DFT results

## Ni(111) contact to 1L-SnSe
r²SCAN+rVV10 with HSE06 band edges results
remark: the sheet didn't stay whole; this method failed a lab check: a barrier's change between two contacts, against spectra
n-type SBH: 0.528 eV
p-type SBH: 1.02 eV

## P212121 BeO2H2(001) on Fm-3m NaCl(100)
r²SCAN+rVV10 results
interfacial work of separation: 0.249 J/m^2
minimum interfacial distance: 2.04 Å
interface dipole (ID): 0.0228 eV

## R3m MoS2(0001) on F-43m GaAs(110)
r²SCAN+rVV10 results
interfacial work of separation: 0.259 J/m^2
minimum interfacial distance: 3.41 Å
interface dipole (ID): 0.152 eV

## TiCa₆O₈ (Fm-3m)
r2SCAN results
misfit strain for the best symmetry-preserving match to Ge(001): 14.8 %
in-plane strain for the best simple symmetry-conserving match to the germanium (001) substrate: 14.8 %
lattice mismatch strain with Ge(001) at the best simple match: 14.8 %

## Na(110) [Im-3m]/Mo₅Si₃(110) [I4/mcm] stack, coincidence cell 3
r²SCAN+rVV10 results
interfacial work of separation: 1.46 J/m^2
minimum interfacial distance: 3.08 Å
contact potential difference: -1.67 eV

## Ca₂Si(001) [Pnma] contacted by Mg(10-11) [P6₃/mmc]
r²SCAN+rVV10 with HSE06 band edges results
remark: this method failed a lab check: a barrier's change between two metals on one substrate
n-type SBH: 0.286 eV
p-type SBH: 0.391 eV

## Pm-3m NdHg(111) on P3121 GaPO4(0001)
r²SCAN+rVV10 results
remark: this method failed a lab check: work of separation
interfacial work of separation: 2.93 J/m^2

## 4H SiC(11-20)/AlGa₃N₄(010) [Cm] [wurtzite (11-20)] stack
r²SCAN+rVV10 results
interfacial work of separation: 4.45 J/m^2
minimum interfacial distance: 1.79 Å
interface dipole (ID): 1.23 eV

## Ca₂N contact to 1L-GaTe
r²SCAN+rVV10 results
remark: the sheet didn't stay whole
unrelaxed W_sep: 1.97 J/m^2
vertical distance between the monolayer and the surface: 2.77 Å
contact work function: 3.57 eV
vacuum level shift on adding the 2D layer: 0.579 eV

## RbTmO₂(0001) [R-3m]/MoSe₂(0001) [P6₃/mmc] junction
r²SCAN+rVV10 with HSE06 band edges results
remark: 4f levels left out
valence-band offset (RbTmO₂ minus MoSe₂): 0.413 eV
conduction-band offset (RbTmO₂ minus MoSe₂): 4.13 eV

## La₃TaO₇(001) [Cmcm] contacted by LaPt₂(110) [Fd-3m]
r²SCAN+rVV10 with HSE06 band edges results
remark: this method failed a lab check: a barrier's change between two metals on one substrate
n-type SBH: 1.26 eV
p-type SBH: 3.67 eV

## NbN(100) [Fm-3m]/SiC(100) [F-43m] stack
r²SCAN+rVV10 results
minimum interfacial distance: 2.11 Å
interface dipole (ID): -3.72 eV

## monolayer α-In2Se3 (octahedral In down) on CoSi2(111)
r²SCAN+rVV10 with HSE06 band edges results
remark: the sheet didn't stay whole; this method failed a lab check: a barrier's change between two contacts, against spectra
n-type SBH: -0.385 eV
p-type SBH: 1.92 eV

## Bi₂O₂Se(103) [I4/mmm]/VFeSb(110) [F-43m] stack
r²SCAN+rVV10 results
interfacial work of separation: 1.84 J/m^2
minimum interfacial distance: 1.77 Å
interface dipole (ID): 0.323 eV

## CaCd₂As₂(10-11) [P-3m1]/PbS(100) [Fm-3m] junction, coincidence cell 3
r²SCAN+rVV10 with HSE06 band edges results
valence-band offset (CaCd₂As₂ minus PbS): 0.475 eV
conduction-band offset (CaCd₂As₂ minus PbS): 0.937 eV

## AlAs(110) [F-43m]/Rb₂TeCl₆(110) [Fm-3m] junction
r²SCAN+rVV10 with HSE06 band edges results
valence-band offset (AlAs minus Rb₂TeCl₆): 2.03 eV
conduction-band offset (AlAs minus Rb₂TeCl₆): 0.935 eV